Computed values

r²SCAN run on Ag3 P1 Se4 (No. 31), -0.8% biaxial strain parallel to (100) finished: volume = 24.1 Å³/atom
PBEsol run on Au2 Gd1 Pb1 (No. 225) (remark: without LO-TO splitting) finished: highest zone-center phonon = 104 cm-1
rVV10 run on Fe2CoGe (P4/mmm) finished: elastic constant C12 = 201.1 GPa, elastic constant C13 = 135.3 GPa, elastic constant C33 = 269.6 GPa, elastic constant C44 = 68.29 GPa, largest spin moment on one atom = 2.293 μB, magnetocrystalline anisotropy (positive for an easy axis) = 0.020 meV/atom
r²SCAN run on Sn1 Ti6 Zn1 (No. 123) finished: lattice constant a = 5.778 Å, lattice constant c = 4.065 Å, density = 5.767 g/cm³, mean distance to the nearest neighbour = 2.843 Å, shortest distance from Ti to its first shell of neighbours = 2.811 Å, longest distance from Ti to its first shell of neighbours = 2.967 Å
PBEsol run on Nb2 Ti3 V2 (No. 12) finished: volume = 15.8 Å³/atom
HSE06 run on Be3N2 (P63/mmc) finished: electron effective mass = 0.34 m_e
r²SCAN run on La2 Ni3 (No. 64), under uniaxial strain of -1% in the [001] direction finished: longest distance from Ni to its first shell of neighbours = 2.488 Å, mean transverse strain = 0.445 %
PBEsol run on Ca3HgO (Pm-3m) (remark: without LO-TO splitting) finished: highest zone-center phonon = 276 cm-1